Computed values

Si42C10O64 model of amorphous silicon oxycarbide containing 9 at.% carbon and no hydrogen, reaction Si-O + HBr → Si-Br + H-O of one molecule with one Si-O bond, at one 1.66 Å bond picked as typical, with the attacked Si bonded to 3 O and 1 C, and the leaving O to 2 Si at an angle of 129° to the bond, in the product by r²SCAN+rVV10 (remark: the glass is a bond-switching model; the attacked bond doesn't fully break) → distance from the attacked Si to the leaving O 1.87 Å, distance from the attacked Si to the molecule's Br 2.36 Å, distance from the molecule's Br to the transferred H 2.91 Å, distance from the leaving O to the transferred H 1.01 Å
amorphous Y2Si2O7, reaction Si-O + NH3 → Si-NH2 + H-O of one molecule with one Si-O bond, at one 1.67 Å bond picked as typical, with the attacked Si bonded to 4 O, and the leaving O to 2 Si at an angle of 123° to the bond, with the molecule beside it, before it reacts by r²SCAN+rVV10 (remark: a learned potential made the glass; other bonds change too) → distance from the attacked Si to the leaving O 1.72 Å, distance from the attacked Si to the molecule's N 2.63 Å, distance from the molecule's N to the transferred H 1.01 Å, distance from the leaving O to the transferred H 2.06 Å
amorphous phase of Si4O5N2, reaction Si-O + HCl → Si-Cl + H-O of one molecule with one Si-O bond, at one 1.63 Å bond picked for a low transition state, with the attacked Si bonded to 3 O and 1 N, and the leaving O to 2 Si at an angle of 131° to the bond, in the product by r²SCAN+rVV10 (remark: a learned potential made the glass; the attacked bond doesn't fully break) → distance from the attacked Si to the leaving O 1.80 Å, distance from the attacked Si to the molecule's Cl 2.29 Å, distance from the molecule's Cl to the transferred H 2.24 Å, distance from the leaving O to the transferred H 0.98 Å
amorphous phase of La2Si2O7, reaction Si-O + HF → Si-F + H-O of one molecule with one Si-O bond, at one 1.6 Å bond picked as typical, with the attacked Si bonded to 4 O, and the leaving O to 1 Si and 2 La at angles of 124° and 134° to the bond, in the product by r²SCAN+rVV10 (remark: a learned potential made the glass; other bonds change too; the molecule splits at another bond first) → distance from the attacked Si to the leaving O 3.29 Å, distance from the attacked Si to the molecule's F 1.61 Å, distance from the molecule's F to the transferred H 2.13 Å, distance from the leaving O to the transferred H 0.97 Å